compound	symmetry	system	method	remark	magnetization M [μB/atom]
MnFe3PdPt5	Pmm2	-	PBEsol+SOC	not the ground state	1.42
MnSnGe	I4mm	spins 90° spiral	DFT (LDA)	-	0.00
ordered Hf0.75Ti0.25Fe2	R3m	(10-10) plane strained biaxially by -1.5%	DFT-PBEsol	doubtful	0.95
Co3Pt2Fe3	R-3m	-	DFT (r2SCAN)	-	1.99